Computed values

According to DFT (LDA), SrCo2Al9 (space group P6/mmm) has a DOS near EF (about ±0.4 eV) of 0.218 states/eV per atom. According to r2SCAN+rVV10, Ta2VFe2Co (space group C2/m) (remark: doubtful) has a DOS near EF (about ±0.4 eV) of 1.006 states/eV per atom, a spin polarization near the Fermi level of -9.52 % and a maximum local spin moment of 2.284 μB. At the TM level, Ru2ZrGe (space group P4/mmm) shows a DOS near EF (about ±0.4 eV) of 0.229 states/eV per atom. At the AM05 level, antiperovskite La3AlC shows a DOS near EF (about ±0.4 eV) of 0.804 states/eV per atom.